Simulation summary

PET-MAD-S 1.6 (machine-learned potential) predicts that NbTaC₂ (space group R-3m, No. 166) (+2.25% equibiaxial strain in (0001), other strain components zero) has an energy difference ΔE with respect to the unstrained lattice of 17.42 meV/atom and a ⟨σ_∥⟩ (tension positive) of 11.03 GPa.

PBE predicts that VTiP₄O₁₄ (space group P1, No. 1) ((001)-plane biaxial strain: +1%) has a magnetization M of 0.05 μB per atom.